DFT results

With derived from a search for surface states (r²SCAN), we obtain for Ga₂Mg₂SrN₄ (P4/m) (remark: may differ on a face or cut of like energy) a surface band gap as a percentage of the bulk gap at the semi-local level of 60 %.
With derived from a search for surface states (r²SCAN+rVV10), we obtain for Sc₂CdSe₄ (Fd3̄m) a surface band gap as a percentage of the bulk gap at the semi-local level of 77 %.
Calculations on Th₂AsON (P3m1) with derived from a search for surface states (r²SCAN) (remark: a learned potential puts a cut that couldn't be used 0.34 J/m² lower) yield a surface band gap as a percentage of the bulk gap at the semi-local level of 87 %.
Calculations on BaCu2S2 (Pnma) with derived from a search for surface states (r²SCAN+rVV10) (remark: may differ on a face or cut of like energy) yield a surface band gap as a percentage of the bulk gap at the semi-local level of 100 %.
Calculations on BeHg₃S₄ (I4̄2m) with derived from a search for surface states (r²SCAN) (remark: may differ on a face or cut of like energy) yield a surface band gap as a percentage of the bulk gap at the semi-local level of 100 %.
With derived from a search for surface states (r²SCAN+rVV10), we obtain for Pb5Te4Se (I4/mmm) (remark: may differ on a face or cut of like energy) a surface band gap as a percentage of the bulk gap at the semi-local level of 100 %.
With derived from a search for surface states (r²SCAN), we obtain for zinc blende BeTe a surface band gap as a percentage of the bulk gap at the semi-local level of 85 %.
Calculations on Mo₂Zn₃O₉ (P2₁/m) with derived from a search for surface states (r²SCAN) (remark: may differ on a face or cut of like energy) yield a surface band gap as a percentage of the bulk gap at the semi-local level of 94 %.
With derived from a search for surface states (r²SCAN), we obtain for zinc blende BeS a surface band gap as a percentage of the bulk gap at the semi-local level of 92 %.
With derived from a search for surface states (r²SCAN), we obtain for Al₂Ca₃P₄ (C2/c) a surface band gap as a percentage of the bulk gap at the semi-local level of 100 %.
With derived from a search for surface states (r²SCAN), we obtain for corundum-type In₂O₃ (R3̄c) (remark: may differ on a face or cut of like energy) a surface band gap as a percentage of the bulk gap at the semi-local level of 80 %.
Calculations on Al₂BaTe₄ (P4/nbm) with derived from a search for surface states (r²SCAN+rVV10) yield a surface band gap as a percentage of the bulk gap at the semi-local level of 100 %.